PBE0-D3(BJ)//ωB97X-D3(BJ) gives the ligand redistribution MoOCl$_{4}$(g) + GeH$_{4}$(g) → MoH(O)Cl$_{3}$(g) + GeH$_{3}$Cl(g) (remark: not checked against measurements) an activation enthalpy at 298 K (from separated reactants, singlet path) of 83.0 kJ/mol.
PBE0-D3(BJ)//ωB97X-D3(BJ) (ωB97X-V for some structures) gives the gas-phase ligand exchange RuCl4 + Si2H6 → RuHCl3 + SiH3SiH2Cl (remark: not checked against measurements; a ground state's spin is unsure; a lower saddle may exist) an activation enthalpy at 298 K (from separated reactants, singlet path) of 43.9 kJ/mol.
ωB97M-V//ωB97X-D3(BJ) gives the gas-phase silylation Al(CH3)2Cl + Si2Cl6 → Al(SiCl3)(CH3)2 + SiCl4 (remark: not checked against measurements) an activation enthalpy at 298 K (from separated reactants, singlet path) of 134.6 kJ/mol.
r2SCAN-D4//ωB97X-D3(BJ) predicts that the ligand redistribution ReCl$_{5}$(g) + SiH(CH$_{3}$)$_{3}$(g) → ReHCl$_{4}$(g) + SiCl(CH$_{3}$)$_{3}$(g) (remark: not checked against measurements; strong spin-orbit coupling is left out) has an activation enthalpy at 298 K (from separated reactants, triplet path) of 13.0 kJ/mol.
r2SCAN-D4//ωB97X-D3(BJ) gives Ga(CH$_{3}$)$_{2}$Cl + HCl → Ga(CH$_{3}$)Cl$_{2}$ + CH$_{4}$ (gas-phase protonolysis) (remark: the same calculation in ωB97M-V missed its lab check on activation energies) an activation enthalpy at 298 K (from separated reactants, singlet path) of 17.2 kJ/mol.
ωB97M-V//ωB97X-D3(BJ) gives the addition MoO$_{2}$Cl$_{2}$(g) + H$_{2}$S(g) → MoO(OH)(SH)Cl$_{2}$(g) (remark: not checked against measurements) an activation enthalpy at 298 K (from separated reactants, singlet path) of 92.5 kJ/mol.
PW6B95-D3(BJ)//ωB97X-D3(BJ) gives the gas-phase abstraction Sc(Me-amd)Cp2 + H → Sc(CH3NC(CH3)NCH2)Cp2 + H2 (Me-amd: N,N'-dimethylacetamidinate) (remark: the same calculation in ωB97M-V missed its lab check on activation energies) an activation enthalpy at 298 K (from separated reactants, doublet path) of -4.3 kJ/mol.
ωB97M-V//ωB97X-D3(BJ) gives the gas-phase protolysis Mo(OH)F5 + H2O → Mo(OH)2F4 + HF (remark: this method missed its lab check on activation energies) an activation enthalpy at 298 K (from separated reactants, singlet path) of 46.8 kJ/mol.
ωB97M-V//ωB97X-D3(BJ) predicts that the gas-phase oxidative addition Rh(hfac)(CO)2 + H2O → RhH(hfac)(OH)(CO)2 (hfac: hexafluoroacetylacetonate) (remark: this method missed its lab check on activation energies) has an activation enthalpy at 298 K (from separated reactants, singlet path) of 179.3 kJ/mol.
PBE0-D3(BJ)//ωB97X-D3(BJ) predicts that the gas-phase protolysis Ir(CH2CHCHCH2)Cp + HCl → Ir(CH2CHCHCH2)Cl + CpH (remark: the same calculation in ωB97M-V missed its lab check on activation energies; the saddle lies below the separated products) has an activation enthalpy at 298 K (from separated reactants, singlet path) of 100.5 kJ/mol.
PBE0-D3(BJ)//ωB97X-D3(BJ) gives the gas-phase protolysis MoHCp2F + HF → MoCp2F2 + H2 (remark: the same calculation in ωB97M-V missed its lab check on activation energies) an activation enthalpy at 298 K (from separated reactants, singlet path) of 178.8 kJ/mol.
ωB97M-V//ωB97X-D3(BJ) predicts that the gas-phase ligand exchange In(CH3)3 + SnCl4 → In(CH3)2Cl + Sn(CH3)Cl3 (remark: not checked against measurements) has an activation enthalpy at 298 K (from separated reactants, singlet path) of 5.9 kJ/mol.